- gas-phase dissociative electron attachment e⁻ + La(NH2)(OEt)2 → La(OEt)2⁻ + NH2: ωB97M-V//ωB97X-D3(BJ) (remark: not checked against measurements) thermochemical threshold at 0 K 3.31 eV
- Ga vacancy near the interface of amorphous HfO$_{2}$ on amorphous InGaZnO$_{4}$, 1.0 Å into the a-InGaZnO$_{4}$ from interface 1: DFT-r2SCAN (remark: one site in one model; a metastable level in HSE06; the glass itself may hold the carrier; the defect moves or rebonds away from this site; the same calculation in HSE06 missed its lab check) thermodynamic transition level ε(-2/-3) relative to the valence band maximum of amorphous InGaZnO$_{4}$ 1.17 eV
- ZnTe, substitutional In impurity at the Zn site (In$_{Zn}$), net charge +1 per defect, number density 1 x 10^20/cm^3, scattering by free charge carriers excluded: HSE06 (partly with r2SCAN force constants) + T-matrix and Boltzmann transport (remark: the same calculation in r2SCAN missed its lab check on dopants that give free carriers; the defect's scattering is probably a little low; the change in the bonds probably reaches beyond the atoms calculated) relative reduction in κ$_{ph}$ (300 K) 11 %, increase in thermal resistivity at room temperature 7.2 m K/kW
- reaction Mo(N(CH3)2)4* → Mo(N(CH3)2)3* + N(CH3)2* on Si-terminated tetragonal MoSi2(112) precovered with 4.8 H per nm², slab cell with a surface area of 1.65 nm²: harmonic transition-state theory on r2SCAN+rVV10//rev-vdW-DF2 (remark: the same calculation in rev-vdW-DF2 missed its lab check on clean surfaces' barriers; the saddle has no imaginary mode on a rigid slab; the surface itself rearranges; any barrier to entering the layer is left out; may be too fast, as any rise to the separated fragments isn't counted) log₁₀ of the reaction probability per gas-surface collision at 300 °C, without blocking by the layer 0.0
- clean Rh(111), C atom (in C8H24N4Ta; bonded to 3 H and N; one of 8 alike) of reacted Ta(NMe2)5 (split into C8H24N4Ta (on Rh) and C2H6N (on Rh)), θ = 1.01 nm⁻²: r2SCAN ΔSCF on r2SCAN+rVV10 geometries (remark: not checked against measurements; other products may be lower) initial-state part of the C 1s shift (relative to C bonded to 3 H and N in gaseous Ta(NMe2)5, after adding the adsorbate-free surface's work function) 2.00 eV
- an Al vacancy near the interface of SiO2 on the polar faces of Al0.25Ga0.75N, 5.9 Å into the Al0.25Ga0.75N from interface 1, the metal face, (0001), of Al0.25Ga0.75N against SiO2, at a site bonded to 4 N: DFT-HSE06 (remark: one site in one model; a broken-symmetry spin state) total spin magnetization in charge state 0 1 μ_B, closest N–N distance across the vacancy at charge 0 3.60 Å, Hirshfeld spin on the main spin-bearing atom, N, q = 0 0.76 μ_B
- amorphous gallium zinc oxide with an atomic Ga:Zn ratio of 1:5, O atom (neighbours Ga at 1.88 Å (which has 4 O), Zn at 1.96 Å (4 O), Zn at 2.09 Å (4 O), Zn at 2.18 Å (4 O); 2.66 Å from the defect) at an O vacancy (charge +2; the missing O was bonded to 1 Ga and 2 Zn; nearest metals Zn at 2.3 Å, Zn at 2.6 Å, Zn at 2.7 Å, Zn at 2.7 Å and Ga at 3.1 Å), spectral broadening 1 eV, measured ZnO peak used as the energy calibration standard: r2SCAN with a full core hole (remark: not checked against measurements; a learned potential made the glass; includes a lasting rearrangement of the glass) peak absorption cross section at the oxygen K edge (1st peak out of 3) 1.06 Mb, cross section at the 2nd of 3 maxima in the O K-edge NEXAFS 0.88 Mb, photoabsorption cross-section σ at the 3rd of 3 O K-edge peaks 0.57 Mb
- AlN, Ge-vacancy pair (Ge$_{Al}$–V$_{N}$), charge -1, spin 1/2, about Cs symmetry, nucleus: Ge with 3 N at 1.98 to 2.01 Å, part of the defect, 2.86 Å from the atom with the most spin: r2SCAN on HSE06 geometries (remark: this charge is never the stable one; the isotropic part lacks core polarization) ⁷³Ge isotropic HF parameter a 31.5 MHz, ⁷³Ge dipolar hyperfine constant T (A∥ = a$_{iso}$ + 2T) -2.99 MHz
- adsorbate-free β-Si$_{3}$N$_{4}$(0001), surface N atom (bonded to H and 2 Si; 0.3 Å below the adsorbate-free surface's top heavy atom) beside reacted SiMe2(NMe2)2 (split into C6H17N2Si (on N and Si) and H (on N)), θ = 0.67 nm⁻²: r2SCAN on r2SCAN+rVV10 geometries (remark: the surface is metastable, as it has a lower form; other products may be lower) net Bader charge of the nitrogen atom in the ground state -1.97 e, Bader charge on N in the core-hole state, including the charge of the hole -1.54 e
- amorphous 2:1:1 indium-gallium-zinc oxide, In atom (bonded to 5 O; 3.07 Å from the defect) at interstitial H (charge +1; as a hydroxyl; nearest metals Ga at 2.4 Å, Ga at 2.6 Å, Ga at 2.8 Å, In at 3.1 Å and Zn at 3.1 Å): DFT-r2SCAN (remark: such values missed their lab check, which had only other elements; a learned potential made the glass; the sign means little, as η is near 1) indium-115 quadrupolar coupling C_Q -141 MHz, asymmetry η$_{Q}$ of the quadrupole coupling tensor 0.91
- near-interface Ge dangling bond (back bonds: 2 Ge, 1 O) in GeO$_{2}$ on Ge(001), 0.9 Å into the Ge from interface 1, total charge 0, reaction: among the atoms of Ge-H + HCl, a step that breaks Ge-H and O-H and forms Ge-Cl and H-H: r2SCAN + transition-state theory with a kT/h prefactor (remark: one path at one site in one model; a more direct path may be much lower; not checked against measurements) decadic logarithm of the forward rate constant in 1/s, corrected for zero-point energy, at 125 °C -0.2, decadic logarithm of the forward rate constant in 1/s, corrected for zero-point energy, at 400 °C 5.4
- GaSb, Sb on the Ga site (Sb$_{Ga}$), spin magnetic moments of 0 and 1 μB in charge states +2 and +1, respectively: HISS (remark: such values missed their lab check) PL band width W(0 K) for electron capture by the +2 state 0.09 eV, 0 K emission peak width (FWHM) for capture of a VBM hole by the +1 charge state 0.09 eV
- amorphous indium gallium oxide with an atomic In:Ga ratio of 1:2, O atom (bonded to 1 In and 3 Ga; 3.09 Å from the defect) at an O vacancy (charge +2; the missing O was bonded to 2 In and 1 Ga; nearest metals Ga at 2.0 Å, In at 2.1 Å, In at 2.5 Å, In at 3.0 Å and In at 3.2 Å): DFT-r2SCAN (remark: not checked against measurements; a learned potential made the glass; without the cell's charged background, about 0.2 eV higher per unit of positive charge; with the core hole its sign may differ) initial-state O 1s binding energy relative to the average for oxygen in the defect-free film 0.20 eV, initial-state O 1s core-level shift (CLS) from the same atom's binding energy in the pristine structure 0.09 eV
- HfZrO4 (Pc), Ta on Hf's site next to Y on Hf's site, an ordered alloy, in its lowest form at each charge: DFT-r2SCAN (remark: the supercell may bias an open shell's anisotropy; not checked against measurements) biaxial strain coefficient of the formation energy ((001) plane, tensile strain positive) in charge state -1, Fermi energy at the valence-band maximum -84 meV/%, strain derivative of the defect formation energy under uniaxial tension along [100], charge state -1, Fermi level at the VBM -4 meV/%
- vacant N site near the junction of Si$_{3}$N$_{4}$ with the (001) surface of Si, 2.1 Å into the a-Si$_{3}$N$_{4}$ from interface 1: DFT-r2SCAN (remark: one site in one model; one charge is only metastable; the same calculation in HSE06 missed its lab check) energy of the 0/-1 charge transition level above the valence-band maximum of silicon 0.99 eV
- BaSnO$_{3}$ (Pm$\bar{3}$m), decohesion between adjacent (110) planes, cubic perovskite structure, cleavage dividing the atoms of one atomic plane between the two halves, O-terminated on both surfaces: DFT-r2SCAN (remark: this cut was chosen for its relaxed work, and a flat one may break fewer bonds) unrelaxed separation energy at an opening displacement of 0.15 Å 0.122 J/m2, unrelaxed separation energy at an opening displacement of 0.3 Å 0.412 J/m2, unrelaxed separation energy at an opening displacement of 0.45 Å 0.781 J/m2, unrelaxed separation energy at an opening displacement of 0.53 Å 0.988 J/m2, unrelaxed separation energy at an opening displacement of 0.6 Å 1.170 J/m2, unrelaxed separation energy at an opening displacement of 0.8 Å 1.670 J/m2